formula & space group & functional & DOS near EF (about ±0.4 eV) [states/eV per atom] \\
\hline
intermetallic TaIrRhZn & No. 44 & GGA-PBEsol & 0.307 \\